Calculated properties

crystal, system, method, remark, result
gaseous MoCl3, -, ωB97M-V//ωB97X-D3(BJ), -, lowest-energy spin multiplicity 4
gaseous AlCl(AsH3), name: (arsine)chloroaluminium, ωB97M-V//ωB97X-D3(BJ), -, multiplicity of the most stable spin state 1
gaseous CI⁻, anion of: iodomethylidyne radical, ωB97M-V//ωB97X-D3(BJ), -, multiplicity of the most stable spin state 3
gaseous Nb(NEt2)3⁺, "rearranged, cation of: tris(diethylamido)niobium", ωB97M-V//ωB97X-D3(BJ), -, multiplicity of the most stable spin state 2
gaseous MnBr(CO)3, name: bromotricarbonylmanganese, ωB97M-V//ωB97X-D3(BJ), -, multiplicity of the most stable spin state 1
gaseous CoFCl2, name: dichlorofluorocobalt, ωB97M-V//ωB97X-D3(BJ), -, multiplicity of the most stable spin state 5
gaseous OsH⁺, cation of: osmium monohydride, ωB97M-V//ωB97X-D3(BJ), -, multiplicity of the most stable spin state 5
gaseous W(CO)5(NH3)⁻, anion of: amminepentacarbonyltungsten, ωB97M-V//ωB97X-D3(BJ), -, multiplicity of the most stable spin state 2
gaseous Ta(NEtMe)3⁻, anion of: tris(ethylmethylamido)tantalum, ωB97M-V//ωB97X-D3(BJ), the ion is at best metastable, multiplicity of the most stable spin state 2
gaseous RhF2Cl⁻, anion of: chlorodifluororhodium, ωB97M-V//ωB97X-D3(BJ), a ground state's spin is unsure, multiplicity of the most stable spin state 2
gaseous Ir(Me-amd)⁺, "cation of: (N,N'-dimethylacetamidinato)iridium", ωB97M-V//ωB97X-D3(BJ), -, multiplicity of the most stable spin state 2
gaseous MoCl(NCMe)2⁻, "rearranged, anion of: bis(acetonitrile)chloromolybdenum", ωB97M-V//ωB97X-D3(BJ), spin-contaminated, multiplicity of the most stable spin state 3